DFT results

Ca$_5$Cu$_4$ (space group P2$_1$/c) by r²SCAN → N(E$_F$) 0.50 per eV per atom
Mg$_2$Ag$_3$ (space group I4/mmm) by r²SCAN → N(E$_F$) 0.27 per eV per atom